Computed values

SbBO₃ [Cc, monoclinic] / r2SCAN and r2SCAN+rVV10 / static dielectric constant 7.7
Ta3B2 [P4/mbm] / r2SCAN (remark: without LO-TO splitting) / highest optical phonon frequency at Γ 614 cm⁻¹
Ta₃AlC₂ [P6₃/mmc, hexagonal] / r2SCAN / mean vibrational frequency 339 cm⁻¹ / Debye temperature θD from the average phonon frequency 650 K / largest phonon DOS gap 239 cm⁻¹ / zero-point energy 63.0 meV per atom / heat capacity per unit mass at constant volume and 298 K 0.196 kJ/(kg K)
YSc3S6 [P21/m], electrons / HSE06 with spin–orbit coupling / highest power factor normalised by the relaxation time at 300 K 4.3 ×10¹⁰ W/(m K² s) / highest power factor normalised by the relaxation time at 600 K 10 ×10¹⁰ W/(m K² s) / highest power factor normalised by the relaxation time at 900 K 15 ×10¹⁰ W/(m K² s)
KNaTe [Pnma, orthorhombic] / r2SCAN+rVV10 / heat capacity per unit mass at constant volume and 298 K 0.384 kJ/(kg K)
Sc₃GaO₆ [R3̄, rhombohedral], n-type conduction / HSE06 with spin–orbit coupling / 600 K Seebeck coefficient when doped to 1e+18 carriers per cubic centimeter -784 μV K⁻¹ / 600 K Seebeck coefficient when doped to 1e+19 carriers per cubic centimeter -586 μV K⁻¹ / 600 K Seebeck coefficient when doped to 1e+20 carriers per cubic centimeter -388 μV K⁻¹ / 600 K Seebeck coefficient when doped to 1e+21 carriers per cubic centimeter -192 μV K⁻¹
Sr₃In₁₁ [Immm, orthorhombic] / r2SCAN / mean on-site force constant Φii of Sr 41 N/m / mean on-site force constant Φii of In 59 N/m
MnScO₃ [P2₁/c, monoclinic], T/K = 300 / r2SCAN+U / frequency at 50% cumulative lattice thermal conductivity for 100 nm grains 136 cm⁻¹ / frequency at 90% cumulative lattice thermal conductivity for 100 nm grains 419 cm⁻¹
SrPd(PO4)2 [C2/c], at 600 K / r2SCAN / frequency at 50% cumulative lattice thermal conductivity for 100 nm grains 69 cm⁻¹ / frequency at 90% cumulative lattice thermal conductivity for 100 nm grains 552 cm⁻¹
ZrS3 [P21/m], electrons / HSE06 with spin–orbit coupling / 300 K Seebeck coefficient when doped to 1e+18 carriers per cubic centimeter -526 μV K⁻¹ / 300 K Seebeck coefficient when doped to 1e+19 carriers per cubic centimeter -329 μV K⁻¹ / 300 K Seebeck coefficient when doped to 1e+20 carriers per cubic centimeter -143 μV K⁻¹ / 300 K Seebeck coefficient when doped to 1e+21 carriers per cubic centimeter -24 μV K⁻¹
Pb₃Mn₅V₂O₁₆ [P3̄m1, trigonal] / r2SCAN+U (remark: has imaginary modes; without LO-TO splitting) / highest optical phonon frequency at Γ 904 cm⁻¹
anti-K2NiF4-type Ca₄P₂O / r2SCAN / one-dimensional rms displacement of Ca atoms at 0 K 0.055 Å / one-dimensional rms displacement of P atoms at 0 K 0.055 Å / one-dimensional rms displacement of O atoms at 0 K 0.064 Å
Ag₃Sb₄F₂₄ [I4̄3d, cubic] / r2SCAN (remark: has imaginary modes; may be too low, without LO-TO splitting) / maximum phonon frequency 655 cm⁻¹
olivine-type Mg₂GeS₄, p-type transport / HSE06 with spin–orbit coupling / highest power factor normalised by the relaxation time at 300 K 12 ×10¹⁰ W/(m K² s) / highest power factor normalised by the relaxation time at 600 K 27 ×10¹⁰ W/(m K² s) / highest power factor normalised by the relaxation time at 900 K 35 ×10¹⁰ W/(m K² s)
Ca4SbAsO [I4mm] / r2SCAN / phonon frequency ω of the mode with the highest Raman intensity 142 cm⁻¹ / area percentage of the strongest Raman peak 25 / Raman efficiency dS/dΩ of the most intense line 140 ×10⁻⁹ per cm per sr / differential Raman cross section per unit volume summed over all lines 560 ×10⁻⁹ per cm per sr / directionally averaged high-frequency permittivity 7.23
WAl₄ [Cm, monoclinic], T/K = 600 / r2SCAN (remark: metallic, and in good metals electrons carry most of the heat; the lattice part leaves out scattering by electrons, so may be too high) / κ_lat (a axis) 3.1 W/m-K / LTC along the b-axis 1.6 W/m-K / lattice thermal conductivity along the c axis 2.5 W/m-K
Ag₂In₂Te₃S [C2, monoclinic] / r2SCAN+rVV10 and r2SCAN (remark: signs depend on the cell's orientation) / d14 -0.5 pC/N / d16 -5.7 pC/N / d21 -2.6 pC/N / d22 -2.3 pC/N / d23 7.1 pC/N / d25 3.4 pC/N
Er₂CuGe₄O₁₂ [P1̄, triclinic] / r2SCAN (remark: 4f levels left out) / calculated Eg (direct) 2.21 eV
La2ZrPd9 [P4/mmm] / r2SCAN / energy below which phonons contribute half of the electrical resistivity at 77 K 12 meV
Na₂U₂SiO₈F₂ [I4₁/amd, tetragonal], p-type transport / HSE06 with spin–orbit coupling / 900 K Seebeck coefficient when doped to 1e+18 carriers per cubic centimeter 718 μV K⁻¹ / 900 K Seebeck coefficient when doped to 1e+19 carriers per cubic centimeter 520 μV K⁻¹ / 900 K Seebeck coefficient when doped to 1e+20 carriers per cubic centimeter 323 μV K⁻¹ / 900 K Seebeck coefficient when doped to 1e+21 carriers per cubic centimeter 128 μV K⁻¹
Na2BaSi2O6 [P21] / r2SCAN / mean on-site force constant Φii of Na 57 N/m / mean on-site force constant Φii of Ba 96 N/m / mean on-site force constant Φii of Si 751 N/m / mean on-site force constant Φii of O 297 N/m
BaAlH₅ [Pna2₁, orthorhombic], n-type conduction / r2SCAN with spin–orbit coupling / 600 K Seebeck coefficient when doped to 1e+18 carriers per cubic centimeter -727 μV K⁻¹ / 600 K Seebeck coefficient when doped to 1e+19 carriers per cubic centimeter -529 μV K⁻¹ / 600 K Seebeck coefficient when doped to 1e+20 carriers per cubic centimeter -332 μV K⁻¹ / 600 K Seebeck coefficient when doped to 1e+21 carriers per cubic centimeter -145 μV K⁻¹
Cu₂Al₂Se₃S [C2, monoclinic], T/K = 600 / r2SCAN / Λ_median of heat-carrying phonons 65 nm / median vg (heat carriers) 2.6 km s⁻¹ / median relaxation time τ of the heat carriers 25 ps
KCu(CO3)F [Pmc21] / r2SCAN / enthalpy of formation -1.71 eV/atom